Simulation summary

Crystal; Space group; Functional; Average volume per atom [A^3/atom]
Co3Ag2Cu2; I4mm; r2SCAN; 13